Computed values

With r2SCAN ΔSCF on r2SCAN+rVV10 geometries, we obtain for a surface In atom (bonded to 3 P, and to N of the adsorbate; 0.3 Å below the adsorbate-free surface's top heavy atom; one of 2 alike) beside the adsorbed product of the step N2H4 → NHNH2* + H* (N2H4 dissociates at a bond to H) on clean InP(110) (surface coverage 0.68 nm⁻²) (remark: its lab check passed, but had no case like this; the product may have lower forms) an In 3d5/2 core-level shift with respect to the substrate line of -0.11 eV, an In 3d5/2 BE shift from the substrate line (initial-state part only) of -0.38 eV and an In 3d5/2 core-level shift from the substrate line (final-state part only) of 0.27 eV.
Calculations on an In atom (in C2H6In; bonded to 2 C, and to O of the surface) of the adsorbed product of the step InMe3 → InMe2* + Me* on Ru(0001) slab with an ordered (2×2) overlayer of O adatoms in threefold hcp positions (¼ monolayer) (surface coverage 0.99 nm⁻²) with PBEsol ΔSCF on r2SCAN+rVV10 geometries (remark: not checked against measurements; the product may have lower forms) yield a work-function-corrected In 3d5/2 core-level shift relative to In bonded to 3 C in gaseous InMe3 (adsorbate-free surface Φ added) of 0.09 eV.
With r2SCAN ΔSCF on r2SCAN+rVV10 geometries, we obtain for an In atom (in CH3In; bonded to C, and to 3 O of the surface) of the adsorbed product of the step O-H* + O-InMe2* → (O)2InMe* + CH4 (earlier: InMe3 binds at O-H and loses Me as CH4) on hydroxylated α-Al2O3(0001) termination with 15.3 μ-OH/nm² (surface coverage 0.73 nm⁻²) (remark: not checked against measurements; the product may have lower forms) a core-level shift (CLS) of In 3d5/2 relative to indium coordinated by 3 C in a free trimethylindium molecule of -1.92 eV, an initial-state part of the In 3d5/2 binding-energy shift relative to In bonded to 3 C in gaseous InMe3 of -1.09 eV and a ΔEFS, final-state In 3d5/2 shift relative to In with 3 C neighbours in free In(CH3)3 of -0.83 eV.
With HSE06 ΔSCF on r2SCAN+rVV10 geometries, we obtain for a surface In atom (bonded to 5 O, and to Cl of the adsorbate; 0.8 Å below the adsorbate-free surface's top heavy atom) beside reacted HfCl4 (split into Cl3Hf (on In and O) and Cl (on In)) on uncovered (111) face of In2O3 in its bixbyite form (surface coverage 0.56 nm⁻²) (remark: its lab check passed, but had no case like this; other products may be lower) an In 3d5/2 core-level shift with respect to the substrate line of -0.10 eV.
With HSE06 ΔSCF on r2SCAN+rVV10 geometries, we obtain for an In atom (in C2H6In; bonded to 2 C, and to 2 O of the surface) of the adsorbed product of the step O-H* + InMe3 → O-InMe2* + CH4 on hydroxylated hexagonal La2O3(0001), with 10.0 OH per nm² (coverage 0.83 per nm²) (remark: not checked against measurements; one of several forms of this termination; the surface is metastable, as it has a lower form; the product may have lower forms; a little less sure, as it converged slowly) a core-level shift (CLS) of In 3d5/2 relative to indium coordinated by 3 C in a free trimethylindium molecule of -2.28 eV.
With PBEsol ΔSCF on r2SCAN+rVV10 geometries, we obtain for an In atom (bonded to 3 Cl, and to O of the surface) of intact adsorbed InCl3 on α-quartz SiO2(0001) with 9.7 geminal silanols per nm² (coverage 0.70 per nm²) (remark: not checked against measurements) an In 3d5/2 binding energy shift relative to In bonded to 3 Cl in gas-phase InCl3 of -1.65 eV.
Calculations on an In atom (in C5H8InO3; bonded to 3 O, and to 3 O of the surface) of the adsorbed product of the step O-In(acac)2* + H2O → O-In(OH)(acac)* + Hacac (earlier: In(acac)3 binds at O-H and loses acac as Hacac) on a-InGaZnO4 functionalized with OH at 6.9 groups/nm² (surface coverage 0.86 nm⁻²) with HSE06 ΔSCF on r2SCAN+rVV10 geometries (remark: its lab check passed, but had no case like this; one small patch, and a learned potential made the glass; the surface is metastable, as it has a lower form; the product may have lower forms) yield an In 3d5/2 core-level shift with respect to the substrate line of 0.22 eV.
Calculations on an In atom (bonded to 3 I) of gaseous indium triiodide (InI3) (isolated-molecule calculation) with all-electron r2SCAN ΔSCF on r2SCAN+rVV10 geometries (remark: its lab check passed, but lacked some of these elements) yield a core-level shift (CLS) of In 3d5/2 relative to indium coordinated by 3 C in a free trimethylindium molecule of 1.92 eV.